formula; space group; functional; calculated band gap in the presence of spin-orbit coupling [eV]
Y8CTe3S3; R-3m; DFT-HSE06; 0.00
HfCoPt2; I4/mmm, tetragonal; DFT-r2SCAN; 0.00
TiAu5Zn4; Pmmm, orthorhombic; DFT-r2SCAN; 0.00
SrNiHfS3; P21/m; DFT-r2SCAN; 0.00
K2TlNpSe4; P2/m, monoclinic; r2SCAN+rVV10; 0.00
RhPt6Sn; P4/mmm, tetragonal; DFT-r2SCAN; 0.00
Cs2TlAg2Br7; I4/mmm, tetragonal; r2SCAN+rVV10; 0.00
Sr3CaAu4; Im-3m; DFT-r2SCAN; 0.00